DFT results

crystal & symmetry & system & functional & result \\
\hline
rhombohedral thallium palladium sulfide TlPd2S3 & R-3m & - & r2SCAN meta-GGA & static k value 20.2 \\
tetragonal Sr6N2Te3 & I4/mmm & - & r2SCAN meta-GGA & mean atomic volume 31.0 Å3/atom \\
spinel Rh2CdO4 & - & - & r2SCAN meta-GGA & E_form -1.05 eV atom⁻¹ \\
tetragonal lanthanum iridium germanide LaIrGe & I41md & - & r2SCAN meta-GGA & mean atomic volume 22.8 Å3/atom \\
triclinic PNS2 & P1 & - & r2SCAN+rVV10 & net spin moment 0.00 Bohr magnetons per atom \\
K2P3 & Fmmm & - & r2SCAN, averaged at 300 K & average effective mass of holes 0.811 m₀ \\
NbW2Al & P42/mmc & - & DFT (PBEsol) & E_form -0.14 eV atom⁻¹ \\
AuCu3-type ScIn3 & Pm-3m & - & r2SCAN+rVV10 & net spin moment 0.00 Bohr magnetons per atom \\
monoclinic ScLuP2O8 & P2/c & temperature: 300, mass of: Lu, mass: 45.0 & Boltzmann equation in PET-MAD, on a structure that the potential relaxed and DFT didn't, with Lu's mass set to 45 & κ_C/(κ_P + κ_C) at T = 300 K (MLIP-based phonon BTE, mass substitution on one element) 6 %; 4ph share of the total scattering rate of heat-carrying phonons at 300 K (phonon BTE with an ML potential, mass substitution on one element) 5 %; phonon mean free path at 50% cumulative lattice thermal conductivity at 300 K (BTE, machine-learning potential, one element's mass changed) 28.1 nm \\
CaMgP2 & R-3m & - & r2SCAN meta-GGA & spectral width of the hyperbolic region 0.49 eV; metric chroma (C*) 5; lightness L* 67; CIELAB a* 3; b* component in CIE L*a*b* color space 4; lowest plasma energy ħω_p over all polarisations 3.09 eV \\
hexagonal dihafnium sulfide & P63/mmc & - & r2SCAN+rVV10 & net spin moment 0.00 Bohr magnetons per atom \\
tetragonal thulium telluride TmTe2 & P4/nmm & - & r2SCAN+rVV10 & mean atomic volume 28.0 Å3/atom \\
KMo2O6 & Fm-3m & - & r2SCAN meta-GGA & mean atomic volume 12.7 Å3/atom \\
cubic intermetallic TaNbTc2 & Fm-3m & - & r2SCAN meta-GGA & lowest principal value of ρ_e-ph at 300 K from the r2SCAN functional 4.44 micro-ohm cm; maximum-to-minimum directional resistivity ratio from the r²SCAN functional 1; Ziman resistivity ρ_e-ph at T = 77 K (r²SCAN) 0.50 micro-ohm cm; temperature coefficient of resistivity (TCR) due to electron-phonon scattering at 300 K, calculated with r2SCAN 0.381 % per K; τ_Drude (300 K, r2SCAN) 34.3 fs; r2SCAN plasma frequency 5.67 eV \\
CaPb2GeS4 & R-3m & - & r2SCAN with spin-orbit coupling & spin splitting at the top of the valence band with the r2SCAN meta-GGA 0.000 meV; α_R (VBM, r2SCAN) 0.00 eV Å; CBM spin splitting (r2SCAN) 0.000 meV; Rashba parameter at the conduction band minimum (r2SCAN) 0.00 eV Å; r2SCAN VBM valley splitting 0.000 meV \\
tetragonal intermetallic NiCuBe2 & P4/mmm & - & r2SCAN meta-GGA & mean atomic volume 9.1 Å3/atom \\